| Compound | Symmetry | Case | experimental value | Method | Remark | Electron affinity [eV] |
|---|---|---|---|---|---|---|
| Y2ScN3 (010) | Immm | 7.1 Å thick | - | r2SCAN | - | 2.68 |
| Zn3SeTe2 (10-10) | P63mc | 10.9 Å thick | - | HSE12 | - | 3.35 |
| CsPb2F5 (100) | I4/mmm | 11.8 Å thick | - | PBEsol | doubtful: the cell's symmetry or starting geometry may have kept it from a lower structure | 1.69 |
| h-BN | - | nanosheet, 1 monolayer | BN (cubic, F-43m): electron affinity = -0.3 eV | r2SCAN+rVV10 | - | 0.86 |